Q: What does r²SCAN give for Pd replacing Al in 2H-aluminum nitride (total magnetic moment 2 μB for q = +1 and 3 μB for q = 0) (remark: such values missed their lab check)?
A: The structural relaxation energy of the q = +1 state from the atomic positions of the q = 0 state is 0.55 eV, the S (q = +1, from the q = 0 geometry) is 13, the effective harmonic phonon energy of the q = +1 potential energy curve in the +1/0 configuration coordinate diagram is 30 meV, the structural relaxation energy of the q = 0 state from the atomic positions of the q = +1 state is 0.63 eV, the S (q = 0, from the q = +1 geometry) is 15 and the effective harmonic phonon energy of the q = 0 potential energy curve in the +1/0 configuration coordinate diagram is 33 meV.

Q: What does r²SCAN+rVV10 give for the reaction Si-H + HBr → Si-Br + H2 of one molecule with one Si-H bond in amorphous Si:H at 10 at.% H concentration (cell composition H12Si108) (at one 1.49 Å bond picked for a low transition state, with the attacked Si bonded to H at 1.49, Si at 2.32, Si at 2.32 and Si at 2.35 Å, and the leaving H to 1 Si, at the transition state) (remark: a learned potential made the glass; other bonds change too; the highest of 3 saddles; a higher saddle may lie on the way)?
A: The partial-Hessian imaginary frequency (remaining host atoms fixed) is 65 cm⁻¹, the distance between the attacked Si and the leaving H is 1.62 angstrom, the Si–Br distance (attacked atom to the molecule's Br) is 3.87 angstrom, the distance of the transferred hydrogen atom from the molecule's bromine atom is 1.75 angstrom and the internuclear distance r between the leaving and transferred H atoms is 0.98 angstrom.

Q: What does PBEsol on HSE06 geometries give for Te on Si's site next to Zn on Si's site in diamond cubic Si (Fd-3m) (charge +1, spin 1/2, about Cs symmetry, nucleus: Si with 4 Si at 2.35 to 2.36 Å, 3.78 Å from the atom with the most spin, mean of 2 alike) (remark: probably depends on the cell's size)?
A: The Voronoi spin population of the atom is 0.012 electrons.

Q: What does RPBE//rev-vdW-DF2 give for CH2C(O)CCHCHC(ads) → CHC(O)CCHCHC(ads) + H(ads) on the Pt(111) surface?
A: The reaction barrier measured from the adsorbed reactant is 0.62 eV.